| compound | symmetry | case | method | remark | result |
|---|---|---|---|---|---|
| ordered InAs0.4Sb0.6 | Cm | Sn(Sb) center (site 2 of 3), 1 out of 9 | GGA-PBEsol | - | substitution energy 0.67 eV |
| CdI2 (cadmium iodide) | - | Te(I) center in a sheet, 1 out of 24 | GAM | - | calculated widest band gap in the vicinity of the Fermi level 2.212 eV; calculated E_gap (HOMO-LUMO) 0.000 eV |
| SeS2 (selenium disulfide) | P1 | Sb(Se) center (site 1 of 2), 1 out of 12 | rVV10 | - | average of the 2 shortest interatomic distances from the doping site 2.607 angstrom; relative change in volume per atom -0.428 % |
| Pt8Co | I4/mmm | (110) face, 11.7-Å-thick slab | GAM | doubtful: it includes the strain energy of another functional's geometry | γ_surf 1.61 J/m² |
| NbTaN | P21/m | - | GGA-PBEsol | - | mean atomic volume 13.3 Å³/atom |
| Sc3CuAl2 | P4/mmm | (101) surface, 12.3 Å film | HISS | - | DOS within ~0.2 eV of E_F 0.386 states/eV per atom |
| Zn3Au2 | P-3m1 | - | r²SCAN | - | formation energy per atom -0.21 eV/atom |
| CoPt3Cu2 | Pmm2 | (110) surface, 4.3 Å film | GGA-PBEsol | - | γ_surf 1.85 J/m² |
| ZnAcPO | P4/nmm | (100) face, 10.2-Å-thick slab | SevenNet-l3i5 (machine-learned potential) | - | γ_surf 0.82 J/m² |
| Al5Cu | - | film, in (110) orientation,, slab thickness ca. 9 Å, Miller indices {111} referred to the underlying cubic lattice | HSEsol | - | calculated electronic band gap 0.00 eV |
| Zn4Pt4Sr3 | C2/m | Cu(Zn) center (4-fold site), 1 out of 12 | r²SCAN | - | DOS within ~0.4 eV of E_F 0.320 states/eV per atom |
| TiZrCoSi2 | F222 | - | HSE | - | DOS within ~0.4 eV of E_F 0.390 states/eV per atom; near-E_F spin polarization 26.14 %; highest spin magnetic moment among all atomic sites 1.764 μ_B |
| HfNiGe | Pnma | (010) surface, 3.8 Å film | r²SCAN | - | DOS within ~0.2 eV of E_F 0.479 states/eV per atom |
| Ac2CoSnO6 | C2/m | neutral Ac vacancy, 30-atom cell | r²SCAN | not the ground state | average outward breathing displacement of the defect's nearest neighbours 0.347 angstrom; maximum host-atom displacement Δr_max 0.410 angstrom |
| Ga2Rh5Ge | Pbam | - | r²SCAN | - | lattice parameter a 5.309 angstrom; b 10.16 angstrom; lattice parameter c 4.087 angstrom |
| Ti3Pt2Ga | P4/mmm | neutral Pt vacancy, 24-atom cell | r²SCAN | - | average outward breathing displacement of the defect's nearest neighbours -0.005 angstrom; maximum host-atom displacement Δr_max 0.124 angstrom |
| Rb2TeO2F4 | I4/m | - | HISS+SOC | - | calculated minimum direct energy gap 6.433 eV |
| Zr5Ge2Sb | Fmmm | Zr(Ge)^0 center, 32-atom simulation cell, with respect to the elemental phases | GGA-PBEsol | - | E_f 3.28 eV |
| Ta2WMo6 | C2/m | - | GGA-PBEsol | - | bulk modulus K 271 GPa |
| Bi2ZnPd9 | P4/mmm | - | rMS-RPBEl | - | DOS within ~0.4 eV of E_F 0.495 states/eV per atom |
| AlGa2ScO6 | C2/c | - | HSE | - | formation energy per atom -2.68 eV/atom |
| Tl2CO3 (thallium carbonate) | C2/m | - | GGA-PBEsol | - | calculated minimum direct energy gap 3.030 eV |
| Hf3P | Cmcm | (010) face, 5.1-Å-thick slab | GGA-PBEsol | - | calculated electronic band gap 0.00 eV |
| ordered W0.4Mo0.6 | I4/mmm | (110) face, 8.9-Å-thick slab | r²SCAN | - | work function Φ 4.76 eV |
| AlNi2Nd2 | Immm | - | HISS | - | calculated electronic band gap 0.00 eV |
| GaIr2YCa | Imm2 | (100) face, 10.1-Å-thick slab | LDA | - | DOS within ~0.2 eV of E_F 0.475 states/eV per atom |
| NiRuTi2Ge2 | Pmn21 | (100) face, 7.6-Å-thick slab | GGA-PBEsol | - | work function Φ 4.45 eV |
| Sn5RhLa | P4/mmm | V(Sn)^0 center (12-fold site), 28-atom simulation cell, with respect to the elemental phases | r2SCAN+SOC | doubtful: it includes the strain energy of another functional's geometry | E_f 0.11 eV |
| CoCuAl2 | Cmme | - | HSE | - | DOS within ~0.4 eV of E_F 0.093 states/eV per atom |
| ordered Cd0.625Hg0.375Se0.75Te0.25 | P1 | V(Se)^0 center (site 1 of 6), 32-atom simulation cell, with respect to the elemental phases | MACE-MPA-0 (machine-learned potential) | - | E_f 1.53 eV |
| InCo2Nb2 | P4/mbm | (101) face, 4.2-Å-thick slab | HISS | doubtful: it includes the strain energy of another functional's geometry | γ_surf 2.33 J/m² |
| VMgN2 | R-3m | (10-10) face, 5.0-Å-thick slab | r2SCAN+D3(BJ)-ATM | - | calculated electronic band gap 0.00 eV |